crystal & space group & system & theory & remark & result & measured \\
\hline
LiIrSi₂O₆ & C2/c & (100)-oriented surface & DFT-r2SCAN & - & specific surface energy 2.32 J/m^2 & - \\
CuZn₂InTe₂Se₂ & C2 & (210)-oriented surface & r2SCAN+rVV10 & - & specific surface energy 0.51 J/m^2 & - \\
CuCr₂As₂S₄ & P3m1 & - & DFT-r2SCAN & - & max. atomic moment 2.75 Bohr magnetons; net magnetization 0.00 T; absolute value of the spin polarization at EF 0.00 %; energy by which FM order is favored over the best competing order -6 meV per magnetic atom & - \\
Li3LaN2 & I-42d & - & DFT-r2SCAN & - & E_f -0.68 eV per atom & - \\
Ni₂₃OsO₂₄ & P3̄m1 & - & r2SCAN+U & - & max. atomic moment 1.68 Bohr magnetons; net magnetization 0.05 T; energy by which FM order is favored over the best competing order -101 meV per magnetic atom & - \\
Ta₂Nb₃O₁₂ & Pbcn & - & DFT-r2SCAN & - & modulus of elasticity in shear 29 GPa; Young modulus 75 GPa & - \\
TaNi₅Te₂ & I4/mmm & - & DFT-r2SCAN & - & D_calc 8.96 g/cm^3; E_compound − E_competing phases 2 meV/atom; cohesive energy per atom 4.74 eV per atom; electronic density of states at the Fermi level N(EF) 0.56 per eV per atom & - \\
Ba₂BiZnO₆ & Fm3̄m & neutral vacant O site & DFT-r2SCAN & - & total magnetic moment difference (cell with one vacancy minus perfect cell) -2.94 Bohr magnetons & - \\
TiMoN₂ & P6₃/mmc & (101̄0)-oriented surface & DFT-r2SCAN & - & specific surface energy 1.28 J/m^2 & - \\
Sr₄Zr₄O₁₁ & Pm & - & DFT-r2SCAN & - & B0 139 GPa & - \\
PdTi₃₉N₄₀ & I4/m & - & DFT-r2SCAN & - & modulus of elasticity in shear 188 GPa; Young modulus 465 GPa & - \\
ZnSc₂Se₄ & Pnma & - & r2SCAN+rVV10 & - & modulus of elasticity in shear 33 GPa; Young modulus 84 GPa & - \\
InGaZrSn₄O₁₃ & C2/m & - & DFT-HSE06 & - & calculated band gap 3.35 eV & - \\
NaTi2TaC2O2 & R-3m & - & DFT-r2SCAN & - & magnetization M 0.00 μ_B/atom & - \\
KNbO3 & P4mm & (100) surface, against: water & r2SCAN+rVV10 & about 1.8 eV more on a face of like energy; a learned potential puts a cut that couldn't be used 0.21 J/m² lower & VBM depth below vacuum (semi-local functional) 4.92 eV; depth of the conduction band minimum below the vacuum level in semilocal DFT 2.92 eV & - \\
FeIrAl2 & Fm-3m & - & DFT-r2SCAN & - & modulus of elasticity in shear 108 GPa; Young modulus 272 GPa & - \\
Pt₅Cd₂AlSi₇ & Imm2 & - & DFT-r2SCAN & - & average volume per atom 17.0 Å3/atom & - \\
Ni2Ir3Ga3 & P4/mmm & - & DFT-r2SCAN & - & D_calc 14.39 g/cm^3; E_compound − E_competing phases 122 meV/atom; cohesive energy per atom 5.13 eV per atom; electronic density of states at the Fermi level N(EF) 0.62 per eV per atom & - \\
Ac2NTe & P4/nmm & (001) surface & DFT-r2SCAN & - & specific surface energy 0.34 J/m^2 & - \\
La₃NTe₃ & Pnma & (100)-oriented surface & r2SCAN+rVV10 & - & specific surface energy 0.65 J/m^2 & - \\
LaCo₂P₄ & I4/mmm & - & DFT-PBEsol & - & magnetization M 0.00 μ_B/atom & - \\
Li₃Mg₃SbAs₂ & Imm2 & - & r2SCAN+rVV10 & - & E_f -0.80 eV per atom & - \\
CaPt₁₀Cu₁₈Zn₃ & P4/mmm & - & DFT-r2SCAN & - & magnetization M 0.00 μ_B/atom & - \\
LaPO4 & P21/c & - & HSE06, of the electrons alone, at long wavelengths & - & birefringence Δn 0.058; RI 1.784 & refractive index 1.84 (monazite, at 589 nm, greatest principal value) \\